Calculations on Ti2CuAs4 (P-4m2) with r2SCAN yield a phonon contribution to the basal-plane electrical resistivity at 300 K of 25.67 μΩ cm, a phonon-limited resistivity along the c axis at 300 K of 103.5 μΩ cm, an EPC constant λ of 0.395 and an electron MFP at 300 K of 7.123 nm.
With PBEsol, we obtain for Ti4SbN2S (P-6m2) (on the lattice of Ti4AsN2S) a phonon contribution to the basal-plane electrical resistivity at 300 K of 20.05 μΩ cm, a phonon-limited resistivity along the c axis at 300 K of 27.75 μΩ cm, an EPC constant λ of 0.314 and an electron MFP at 300 K of 7.808 nm.
With r2SCAN, we obtain for rhombohedral V2W3 (#166) a phonon contribution to the basal-plane electrical resistivity at 300 K of 5.963 μΩ cm, a phonon-limited resistivity along the c axis at 300 K of 6.980 μΩ cm, an EPC constant λ of 0.201 and an electron MFP at 300 K of 16.73 nm.
With PBEsol, we obtain for tetragonal ScYInGa (#99) (in the LaYInGa lattice) a phonon contribution to the basal-plane electrical resistivity at 300 K of 52.73 μΩ cm, a phonon-limited resistivity along the c axis at 300 K of 61.30 μΩ cm, an EPC constant λ of 0.608 and an electron MFP at 300 K of 3.488 nm.